Computed values

[ωB97X-D3(BJ)] the reactant complex of the gas-phase ligand exchange Sc(C2H5)Cl2 + Zn(C2H5)2 → Sc(C2H5)2Cl + Zn(C2H5)Cl, singlet: Mayer bond order of the additional Sc–H bond between the two reactants = 0.12, length of the extra carbon-zinc bond connecting the two reaction partners = 2.21 Å, Mayer bond order of the additional C–Zn bond between the two reactants = 0.46, Hirshfeld group charge Q of the atoms originating from the first reactant = -0.15 e